Simulation summary

compound & method & formation energy [eV/atom] \\
\hline
Cr23C6-type Co$_{23}$B$_6$ & r²SCAN & -0.09 \\